Simulation summary

formula & case & method & remark & S (q = +3, from the q = +2 geometry) \\
\hline
alpha-Al2O3 & vacancy-nitrogen pair (VO–NO), net spin moment: 0 μB for charge +3, 1 μB for charge +2, metastable defect configuration for charge +3 & r2SCAN & one vibration describes it poorly; one charge would lose its carrier to a band; from an extrapolated curve; such values missed their lab check & 22 \\